Within r²SCAN+rVV10, Cs3Ag3Ta2S8 in C2, #5 is found to have an elastic constant C44 of 8.1 GPa, an elastic constant C55 of 8.6 GPa, an elastic constant C66 of 8.0 GPa, an elastic constant C15 of 1.2 GPa, an elastic constant C25 of -0.8 GPa and an elastic constant C35 of 2.2 GPa.

CaTi11O20 in P-1, #2 was studied in r²SCAN+U, where its elastic constant C11 equals 181 GPa, its elastic constant C12 equals 89.9 GPa, its elastic constant C13 equals 120 GPa, its elastic constant C22 equals 279 GPa, its elastic constant C23 equals 102 GPa and its elastic constant C33 equals 247 GPa.

Within r²SCAN+rVV10, Cs3Ag2I7 in I4/mmm is found to have an elastic constant C11 of 36.2 GPa, an elastic constant C12 of 10.7 GPa, an elastic constant C13 of 12.2 GPa, an elastic constant C33 of 34.3 GPa, an elastic constant C44 of 1.5 GPa and an elastic constant C66 of 7.6 GPa.

Li2Ag4P6O18·2H2O in P-1 was studied in DFT-r2SCAN, where its elastic constant C44 equals 14.2 GPa, its elastic constant C55 equals 17.9 GPa, its elastic constant C66 equals 14.5 GPa, its elastic constant C14 equals 5.6 GPa, its elastic constant C15 equals -0.2 GPa and its elastic constant C16 equals 1.4 GPa.

Within DFT-r2SCAN, BaPt2In2 in I4/mmm is found to have an elastic constant C11 of 106 GPa, an elastic constant C12 of 62.7 GPa, an elastic constant C13 of 74.5 GPa, an elastic constant C33 of 124 GPa, an elastic constant C44 of 27.8 GPa and an elastic constant C66 of 11.4 GPa.

Within DFT-r2SCAN, La4Ni3Ag in Pmm2, #25 is found to have an elastic constant C11 of 68.6 GPa, an elastic constant C12 of 37.9 GPa, an elastic constant C13 of 51.1 GPa, an elastic constant C22 of 74.5 GPa, an elastic constant C23 of 49.9 GPa and an elastic constant C33 of 71.3 GPa.

Within r²SCAN+rVV10, C14H12O5 in P-1, #2 is found to have an elastic constant C24 of 4.9 GPa, an elastic constant C25 of 2.2 GPa, an elastic constant C26 of 10.4 GPa, an elastic constant C34 of 0.8 GPa, an elastic constant C35 of 0.8 GPa and an elastic constant C36 of -1.1 GPa.

PtS2Cl2 in C2/m, #12 was studied in r²SCAN+rVV10, where its elastic constant C46 equals -9.1 GPa.

Cs2CrCl4 in I4/mmm, #139 was studied in r²SCAN+U+rVV10, where its elastic constant C11 equals 38.1 GPa, its elastic constant C12 equals 16.0 GPa, its elastic constant C13 equals 12.2 GPa, its elastic constant C33 equals 48.1 GPa, its elastic constant C44 equals 2.2 GPa and its elastic constant C66 equals 15.1 GPa.

PtB2S4O16 in P-1, #2 was studied in r²SCAN+rVV10, where its elastic constant C45 equals -8.3 GPa, its elastic constant C46 equals 13.9 GPa and its elastic constant C56 equals -5.5 GPa.

K2ZrS4 in Pbca, #61 was studied in r²SCAN+rVV10, where its elastic constant C11 equals 61.7 GPa, its elastic constant C12 equals 10.3 GPa, its elastic constant C13 equals 18.7 GPa, its elastic constant C22 equals 32.9 GPa, its elastic constant C23 equals 19.3 GPa and its elastic constant C33 equals 49.0 GPa.

Sc2Ni3Si in R-3m, #166 was studied in DFT-r2SCAN, where its elastic constant C11 equals 291 GPa, its elastic constant C12 equals 81.1 GPa, its elastic constant C13 equals 92.1 GPa, its elastic constant C33 equals 297 GPa, its elastic constant C44 equals 66.5 GPa and its elastic constant C14 equals 1.6 GPa.

Within r²SCAN+rVV10, C15H13F in Cc, #9 is found to have an elastic constant C46 of -1.7 GPa.

Within r²SCAN+rVV10, GaPTeS3 in P1, #1 is found to have an elastic constant C45 of 0.6 GPa, an elastic constant C46 of 4.1 GPa and an elastic constant C56 of 2.8 GPa.

Within DFT-r2SCAN, La3NiAu3 in Imm2, #44 is found to have an elastic constant C44 of 0.1 GPa, an elastic constant C55 of 12.5 GPa and an elastic constant C66 of 29.2 GPa.

KSi2N3 in Cmc2_1, #36 was studied in DFT-r2SCAN, where its elastic constant C44 equals 137 GPa, its elastic constant C55 equals 93.2 GPa and its elastic constant C66 equals 111 GPa.

ZnSb2F12 in P-1 was studied in r²SCAN+rVV10, where its elastic constant C45 equals 0.1 GPa, its elastic constant C46 equals -0.8 GPa and its elastic constant C56 equals -4.6 GPa.

Within r²SCAN+U, SrFeIrO6 in P312, #149 is found to have an elastic constant C11 of 194 GPa, an elastic constant C12 of 91.6 GPa, an elastic constant C13 of 63.6 GPa, an elastic constant C33 of 113 GPa, an elastic constant C44 of 40.2 GPa and an elastic constant C15 of -17.8 GPa.

Sc3Ni4Sn2 in P-3m1 was studied in DFT-r2SCAN, where its elastic constant C11 equals 192 GPa, its elastic constant C12 equals 96.7 GPa, its elastic constant C13 equals 67.3 GPa, its elastic constant C33 equals 215 GPa, its elastic constant C44 equals 39.3 GPa and its elastic constant C14 equals -14.6 GPa.

MgTiN2 in R-3m was studied in DFT-r2SCAN, where its elastic constant C11 equals 500 GPa, its elastic constant C12 equals 107 GPa, its elastic constant C13 equals 75.6 GPa, its elastic constant C33 equals 448 GPa, its elastic constant C44 equals 138 GPa and its elastic constant C14 equals -21.7 GPa.

Within r²SCAN+rVV10, V5Te8 in C2/m, #12 is found to have an elastic constant C11 of 74.6 GPa, an elastic constant C12 of 33.3 GPa, an elastic constant C13 of 39.4 GPa, an elastic constant C22 of 108 GPa, an elastic constant C23 of 29.8 GPa and an elastic constant C33 of 102 GPa.

Within DFT-r2SCAN, Ba2PdPtO6 in P-3m1, #164 (remark: elastically unstable) is found to have an elastic constant C11 of 144 GPa, an elastic constant C12 of 54.9 GPa, an elastic constant C13 of 37.0 GPa, an elastic constant C33 of 223 GPa, an elastic constant C44 of -15.3 GPa and an elastic constant C14 of 1.3 GPa.

Within DFT-r2SCAN, Nb2VMo8 in P1, #1 is found to have an elastic constant C24 of 0.1 GPa, an elastic constant C25 of 24.5 GPa, an elastic constant C26 of 15.7 GPa, an elastic constant C34 of 0.2 GPa, an elastic constant C35 of -24.5 GPa and an elastic constant C36 of -15.9 GPa.

Within DFT-r2SCAN, La3CoSi3 in C2/m, #12 is found to have an elastic constant C44 of 51.7 GPa, an elastic constant C55 of 32.4 GPa, an elastic constant C66 of 37.9 GPa, an elastic constant C15 of -8.2 GPa, an elastic constant C25 of 4.9 GPa and an elastic constant C35 of 0.9 GPa.

Sr2LaRuO6 in P2_1/c, #14 was studied in DFT-r2SCAN, where its elastic constant C44 equals 53.0 GPa, its elastic constant C55 equals 41.3 GPa, its elastic constant C66 equals 72.4 GPa, its elastic constant C15 equals -4.7 GPa, its elastic constant C25 equals 11.6 GPa and its elastic constant C35 equals -10.8 GPa.

Zr2NbPt in Ama2, #40 was studied in DFT-r2SCAN, where its elastic constant C11 equals 283 GPa, its elastic constant C12 equals 93.4 GPa, its elastic constant C13 equals 95.5 GPa, its elastic constant C22 equals 250 GPa, its elastic constant C23 equals 155 GPa and its elastic constant C33 equals 249 GPa.

Within r²SCAN+rVV10, C12H24Cl2CuMn2N4O8 in P-1 is found to have an elastic constant C44 of 9.4 GPa, an elastic constant C55 of 13.5 GPa, an elastic constant C66 of 11.5 GPa, an elastic constant C14 of -1.7 GPa, an elastic constant C15 of -1.6 GPa and an elastic constant C16 of -0.7 GPa.

CaLa2RhO6 in P21/c was studied in DFT-r2SCAN, where its elastic constant C11 equals 221 GPa, its elastic constant C12 equals 144 GPa, its elastic constant C13 equals 95.9 GPa, its elastic constant C22 equals 216 GPa, its elastic constant C23 equals 94.5 GPa and its elastic constant C33 equals 242 GPa.

Within DFT-r2SCAN, MgNiIn in Fddd is found to have an elastic constant C11 of 167 GPa, an elastic constant C12 of 66.3 GPa, an elastic constant C13 of 49.6 GPa, an elastic constant C22 of 151 GPa, an elastic constant C23 of 39.8 GPa and an elastic constant C33 of 160 GPa.

Within DFT-r2SCAN, Hf4GaC2S in P-6m2, #187 is found to have an elastic constant C11 of 331 GPa, an elastic constant C12 of 76.8 GPa, an elastic constant C13 of 88.0 GPa, an elastic constant C33 of 302 GPa and an elastic constant C44 of 126 GPa.

Within DFT-r2SCAN, Hf3TaB4 in Pm, #6 is found to have an elastic constant C46 of 1.9 GPa.

Within DFT-r2SCAN, BaIn in Cmcm, #63 is found to have an elastic constant C11 of 50.8 GPa, an elastic constant C12 of 10.0 GPa, an elastic constant C13 of 10.2 GPa, an elastic constant C22 of 42.7 GPa, an elastic constant C23 of 19.6 GPa and an elastic constant C33 of 42.7 GPa.